Computed values

1. KC5 (space group Pmmm): r²SCAN theoretical density 2.28 g/cm³, energy above the convex hull of competing phases 36 meV atom⁻¹, E_coh 6.50 eV/atom, electronic density of states at the Fermi level N(E_F) 0.26 per eV per atom
2. TlTiTe2 (space group P-3m1, trigonal): r²SCAN K_0 38 GPa
3. L12 Ni3Ge (space group Pm-3m), (111) surface: r2SCAN+rVV10 WF 4.99 eV
4. Ni7Pd(111) surface (space group Fm-3m, cubic): r²SCAN surface energy 1.93 J m⁻²
5. BaSi4O9 (space group P-6c2): HSE06 with spin-orbit coupling where it matters, at 300 K density of states effective mass for electrons m_de with the HSE06 hybrid functional 0.61 m_0
6. Na2BaCu4O8 (space group Immm, orthorhombic): r²SCAN average volume per atom 14.6 Å^3/atom
7. TaNbS4 (space group P-6m2, hexagonal): r2SCAN+rVV10 (remark: the magnetic order is undecided) largest atom-resolved magnetic moment 0.44 μB, saturation magnetisation μ_0M_s 0.15 T, spin polarization ratio at the Fermi energy (absolute value) 58 %, magnetic energy difference ΔE = E_other − E_FM (lowest-energy other order) 2 meV per magnetic atom
8. CoPt2 (space group P63mc): GGA-PBEsol formation energy per atom -0.04 eV/atom
9. Sr3P2O (space group P4/mbm, tetragonal): r²SCAN theoretical density 4.15 g/cm³, energy above the convex hull of competing phases 30 meV atom⁻¹, E_coh 4.30 eV/atom
10. MgZnPN3 (space group Cc, monoclinic): r2SCAN+rVV10 formation energy per atom -0.89 eV/atom
11. Ag2ZnBe3Al2Te8 (space group P1, triclinic): HSE06 calculated smallest direct gap 2.71 eV
12. LaSc(BO3)2 (space group P21/m, monoclinic): r²SCAN net magnetization 0.00 Bohr magnetons per atom
13. PdAlO4 (space group Cmmm, orthorhombic): r²SCAN theoretical density 5.56 g/cm³, energy above the convex hull of competing phases 122 meV atom⁻¹, E_coh 4.66 eV/atom, electronic density of states at the Fermi level N(E_F) 0.34 per eV per atom
14. TaPt5Al (space group P4/mmm, tetragonal): r²SCAN K_0 230 GPa
15. CsY2InSe4 (space group Pm): r²SCAN formation energy per atom -1.77 eV/atom
16. Fe4GaB4 (space group Immm, orthorhombic): r²SCAN K_0 227 GPa
17. Sc6Ti21C26 (space group R-3m, rhombohedral): r²SCAN formation energy per atom -0.84 eV/atom
18. Au2InGaO4 (space group P-3m1, trigonal): HSE06 average volume per atom 13.4 Å^3/atom
19. NaSbSe2 (space group Fd-3m): r²SCAN calculated smallest direct gap 1.41 eV; vs experiment: NaSbSe2 (Fm-3m): band gap 1.3 eV (298 K, approximate)
20. Y4Rh3(110) surface (space group I-43d, cubic): r²SCAN surface energy 1.25 J m⁻²
21. La3Y2Al3O12 (space group Ia-3d, cubic): GGA-PBEsol shear modulus 68 GPa, Young's modulus of elasticity 175 GPa
22. Ac2Si2Se7 (space group P21/c, monoclinic): r²SCAN net magnetization 0.00 Bohr magnetons per atom
23. NaY2Al7C7 (space group P-6m2, hexagonal): r2SCAN, harmonic lowest Γ-point optical phonon frequency (r2SCAN, negative if imaginary) 62 cm-1, highest Γ-point phonon frequency without LO-TO splitting (r2SCAN) 833 cm-1, softest cell-doubling zone-boundary phonon in r2SCAN (imaginary frequencies given as negative) -79 cm-1, softest unstable phonon frequency calculated with the r2SCAN functional (negative, or 0 if there is none) -79 cm-1, highest frequency in the r²SCAN phonon dispersion 854 cm-1
24. magnesium molybdate(110) surface (space group P-1, triclinic): r²SCAN surface energy 0.41 J m⁻²
25. Pd4SbTe6I (space group P3m1, trigonal): r2SCAN+rVV10 formation energy per atom -0.33 eV/atom
26. Ba3Sn2RuO9(102) surface (space group P4/mmm, tetragonal): r²SCAN surface energy 1.19 J m⁻²
27. Ba2Ni (space group C2/m, monoclinic): r2SCAN+rVV10 average volume per atom 43.4 Å^3/atom
28. Cs4La7Th5Ge10Se14 (space group P1, triclinic): r²SCAN shear modulus 17 GPa, Young's modulus of elasticity 45 GPa
29. Sc2AlN (space group P63/mmc, hexagonal): r²SCAN theoretical density 3.37 g/cm³, energy above the convex hull of competing phases 118 meV atom⁻¹, E_coh 5.35 eV/atom, electronic density of states at the Fermi level N(E_F) 0.54 per eV per atom
30. Mg4VO5 (space group I4/m): r2SCAN+U average volume per atom 9.5 Å^3/atom
31. Bi2Ge2O7 (space group I-42d, tetragonal): r²SCAN net magnetization 0.00 Bohr magnetons per atom
32. manganese(II) metasilicate (space group C2/c, monoclinic): r2SCAN+U net magnetization 0.00 Bohr magnetons per atom